First-principles data

[DFT (r2SCAN)] BaPt(PO4)2 (C2/m): vib. entropy (50 K) = 20 J/(mol K)
[r2SCAN+rVV10] monoclinic BiMnIn2S6 (P21/m, no. 11): vib. entropy (50 K) = 47 J/(mol K), vib. entropy (100 K) = 120 J/(mol K), vib. entropy (200 K) = 244 J/(mol K), vib. entropy (298 K) = 332 J/(mol K), vib. entropy (600 K) = 499 J/(mol K), vib. entropy (1000 K) = 625 J/(mol K)